Calculated properties

r²SCAN predicts that Hf5Si4 (P63/mcm, no. 193) has an average Bader volume per Hf atom of 14.7 Å^3 and an average Bader volume per Si atom of 21.3 Å^3.
r²SCAN gives Fe4Rh (I4/mmm) an average Bader volume per Fe atom of 11.5 Å^3 and an average Bader volume per Rh atom of 16.2 Å^3.